## amorphous SiO₂ surface with an OH density of 4.1 nm⁻², reaction O-[C3H9Si]* + SiH2I2 → O-SiH2I* + [C3H9Si]I at a full inhibitor layer of (dimethylamino)trimethylsilane (bound by SiMe3(NMe2) + H* → SiC3H9* + C2H7N; 2.8 per nm²), supercell area of 1.45 nm²
optB88-vdW//r2SCAN+rVV10 results
remark: not checked against measurements; one patch of a glass that a learned potential made; the slab has a lower form
saddle-point energy relative to the isolated reactants: 1.66 eV
activation barrier from the adsorbed state: 2.23 eV
E(adsorbed products) − E(separated reactants): -0.15 eV
ΔE, separated reactants → separated products: 0.29 eV

## hydroxylated (-111) surface of monoclinic HfO₂ with terminal and bridging OH coverages of 2.3 and 2.3 nm⁻², respectively, reaction O-H* + HfCl4 → O-HfCl3* + HCl at a full inhibitor layer of (dimethylamino)trimethylsilane (bound by SiMe3(NMe2) + H* → SiC3H9* + C2H7N; 3.1 per nm²), less one molecule per cell,, supercell area of 1.31 nm²
r2SCAN+rVV10 results
remark: not checked against measurements; from a constrained structure, not a true saddle; the reference layer relaxed to a lower form
saddle-point energy relative to the isolated reactants: -1.15 eV
activation barrier from the adsorbed state: 1.39 eV
ΔETS = ETS(with inhibitor) − ETS(without inhibitor), best site on each surface: 1.33 eV

## clean (100) surface of TiN, reaction Ru(EtCp)2 → C14H17Ru* + H* (by C-H scission, on the surface's metal atoms; Ru(EtCp)2 = bis(ethylcyclopentadienyl)ruthenium) at a full inhibitor layer of diethyl disulfide (bound by Et2S2 → 2 C2H5S*; 2.8 per nm²), less one molecule per cell,, supercell area of 1.78 nm²
r2SCAN+rVV10 results
remark: not checked against measurements
saddle-point energy relative to the isolated reactants: 1.34 eV
activation barrier from the adsorbed state: 2.14 eV
ΔETS = ETS(with inhibitor) − ETS(without inhibitor), best site on each surface: 1.02 eV

## bare Ru(0001), reaction HfCp(NMe2)3 → Hf(C5H5)(NMe2)2* + NMe2* (HfCp(NMe2)3 = (cyclopentadienyl)tris(dimethylamido)hafnium) at a full inhibitor layer of 1-octanethiol (bound by OctSH → C8H17S* + ½ H2; 5.7 per nm²), 1.57 nm² cell
rev-vdW-DF2//r2SCAN+rVV10 results
remark: not checked against measurements; a structure isn't fully relaxed; a surface atom is drawn up, over an unknown barrier; from a constrained structure, not a true saddle; the inhibitors move aside, over an unknown barrier
saddle-point energy relative to the isolated reactants: 7.73 eV
activation barrier from the adsorbed state: 8.17 eV
ΔETS = ETS(with inhibitor) − ETS(without inhibitor), best site on each surface: 9.50 eV

## NH₂/NH-terminated amorphous Si₃N₄ (4.3 NH₂/nm², 4.3 NH/nm²), reaction [C8H17O3P]H* + Ru(EtCp)2 → [C8H17O3P]Ru(EtCp)* + EtCpH (Ru(EtCp)2 = bis(ethylcyclopentadienyl)ruthenium) at a full inhibitor layer of octylphosphonic acid (bound by OctPO3H2 + NH2* → PC8H18O3* + NH3; 4.3 per nm²), less one molecule per cell,, supercell area of 1.16 nm²
rev-vdW-DF2//r2SCAN+rVV10 results
remark: not checked against measurements; from a constrained structure, not a true saddle; its edge-sharing tetrahedra may be unusually reactive; one patch of a glass that a learned potential made; the reference layer relaxed to a lower form; the slab has a lower form
saddle-point energy relative to the isolated reactants: 1.39 eV
activation barrier from the adsorbed state: 1.94 eV

## pristine W(110), reaction [C6H5N]H* + Y(MeCp)3 → [C6H5N]Y(MeCp)2* + MeCpH (Y(MeCp)3 = tris(methylcyclopentadienyl)yttrium) at a full inhibitor layer of aniline (bound by aniline → C6H6N* + ½ H2; 2.7 per nm²), supercell area of 1.48 nm²
optB88-vdW//r2SCAN+rVV10 results
remark: not checked against measurements
saddle-point energy relative to the isolated reactants: 0.70 eV
activation barrier from the adsorbed state: 1.93 eV
E(adsorbed products) − E(separated reactants): -0.17 eV
ΔE, separated reactants → separated products: 0.68 eV

## pristine Cu(111), reaction HfCl4 → HfCl3* + Cl* at a full inhibitor layer of phenylphosphonic acid (bound by PhPO3H2 → PC6H6O3* + ½ H2; 4.7 per nm²), less one molecule per cell,, supercell area of 1.48 nm²
r2SCAN+rVV10 results
remark: not checked against measurements; the inhibitors move aside, over an unknown barrier; the top may be a constrained point on the way into the layer
saddle-point energy relative to the isolated reactants: -0.31 eV
ΔETS = ETS(with inhibitor) − ETS(without inhibitor), best site on each surface: 0.80 eV

## amorphous MoO3 with 4.1 OH per nm² (a model of molybdenum's native oxide), reaction O-[C4H12NSi]* + MoO2Cl2 → O-MoOCl2(O[C4H12NSi])* at a full inhibitor layer of bis(dimethylamino)dimethylsilane (bound by SiMe2(NMe2)2 + H* → SiC4H12N* + C2H7N; 2.0 per nm²), 1.46 nm² cell
optB88-vdW//r2SCAN+rVV10 results
remark: not checked against measurements; one patch of a glass that a learned potential made
saddle-point energy relative to the isolated reactants: 0.77 eV
activation barrier from the adsorbed state: 1.52 eV
E(adsorbed products) − E(separated reactants): -0.60 eV

## pristine Mo(110), reaction Si(OH)(OtBu)3 → Si(OtBu)3* + OH* (Si(OH)(OtBu)3 = tris(tert-butoxy)(hydroxy)silane) at a full inhibitor layer of aniline (bound by aniline → C6H6N* + ½ H2; 2.6 per nm²), less one molecule per cell,, supercell area of 1.54 nm²
optB88-vdW//r2SCAN+rVV10 results
remark: not checked against measurements; from a constrained structure, not a true saddle
saddle-point energy relative to the isolated reactants: 0.24 eV
activation barrier from the adsorbed state: 1.82 eV
ΔETS = ETS(with inhibitor) − ETS(without inhibitor), best site on each surface: 1.96 eV